First-principles data

Sc on Al's site next to interstitial N in wurtzite AlN [P63mc] (charge +2, spin 1/2, about Cs symmetry, nucleus: Al with 4 N at 1.86 to 1.92 Å, 3.37 Å from the atom with the most spin, mean of 2 alike) was studied in PBEsol on HSE06 geometries, where its quadrupole coupling eQVzz/h of ²⁷Al equals 4.17 MHz and its net spin on the atom (in its Voronoi cell) equals 0.002 electrons.

Within r²SCAN on HSE06 geometries, the F-Zr pair (F_O–Zr_Al) in alpha-aluminium oxide (charge +1, spin 1/2, about C1 symmetry, nucleus: Al with 6 O at 1.84 to 2.00 Å, 3.56 Å from the atom with the most spin) is found to have a quadrupole coupling eQVzz/h of ²⁷Al of -4.98 MHz and a net spin on the atom (in its Voronoi cell) of 0.004 electrons.